{"formula": "FrCuS", "sg": "Cmcm", "xc": "PBEsol", "lowest q = 0 optical phonon frequency ν_opt (minus sign if imaginary) [cm^-1]": 26.27, "mean electronic dielectric constant ε∞": 4.550, "long-wavelength index of refraction (isotropic average)": 2.133}
{"formula": "Mo2PtB2", "sg": "Immm", "case": "on the lattice of Mo2CoB2", "xc": "optPBE-vdW", "density of states within about 0.2 eV of the Fermi energy [states/eV per atom]": 0.379}
{"formula": "ZnAl2O4", "sg": "Cmcm", "xc": "MACE-MPA-0 (machine-learned potential)", "lowest q = 0 optical phonon frequency ν_opt (minus sign if imaginary) [cm^-1]": 60.80}
{"formula": "Mg3ZnO4", "sg": "R-3m", "case": "+0.8% uniaxial strain along [1-100]", "xc": "PBEsol", "strain energy Es [meV per atom]": 0.456, "uniaxial stress (tension positive) [GPa]": 2.174}
{"formula": "BaAg2SiS2Te2", "sg": "C2", "xc": "AM05", "calculated minimum direct band gap [eV]": 0.923}
{"formula": "Mg4P6Sb12S", "sg": "I-43m", "xc": "PBEsol", "enthalpy of formation [eV per atom]": 0.20}
{"formula": "Mg2Zn2S3Te", "sg": "Amm2", "case": "pressurized to 4 GPa", "xc": "r2SCAN", "remark": "without LO-TO splitting", "highest-frequency Γ mode without LO–TO splitting [cm^-1]": 422}
{"formula": "Rb4AuCl3", "sg": "Cmmm", "xc": "TASK", "remark": "doubtful", "mh* (harmonic average over directions) [m_e]": 3.294}